Calculated properties

trigonal cadmium mercury zinc telluride (CdHgZnTe3) (space group P3m1) was studied in DFT-PBEsol, where its cell volume per atom equals 32.2 Å³ per atom.